First-principles data

GaIn$_2$N$_2$As (Imm2, orthorhombic)
functional: DFT-PBEsol
lattice parameter along the a axis: 3.676 Å
b: 10.72 Å
c-axis lattice parameter: 5.281 Å
density ρ: 6.423 g/cc
average nearest-neighbour interatomic distance: 2.106 Å

Na9Ga4 (Cmcm)
functional: DFT (r2SCAN)
mean atomic volume: 25.8 A^3/atom